We ran PBEsol on the band of the O-H stretch of OH bonded to Hf and Si (one mode per cell) at the reacting site before the step Hf-O-H* + SiCl4 → Hf-O-SiCl3* + HCl (earlier: HfCl4 binds at O-H and loses Cl as HCl, then H2O replaces the grafted group's Cl with OH, releasing HCl (three times)) on α-cristobalite SiO2(101) with 4.9 single silanols per nm² (1.6 nm² cell) (remark: not checked against measurements) and found that its infrared intensity per cell for polarization perpendicular to the surface is 23 km/mol.
We ran PBEsol on the band of the wag of SiH2 bonded to Ge and Si (one mode per cell) at the reacting site after the step Si2H6(g) → Si2H5* + H* (at two bonded surface atoms (bare Ge and bare Ge)) on otherwise hydrogen-covered silicon (110) face (1.3 nm² cell) (remark: not checked against measurements; the product may have lower forms; rough, from few k-points) and found that its IIR per cell (in-plane, x + y) is 290 km/mol.